Simulation summary

| Compound | Space group | Theory | Remark | Formation energy [eV per atom] |
|---|---|---|---|---|
| CrMoO6 | P4/mmm, no. 123 | DFT-PBE | - | -1.5 |
| Ag2In2SeTe3 | Amm2 | r2SCAN+rVV10 | doubtful: it includes the strain energy of another functional's geometry | -0.3 |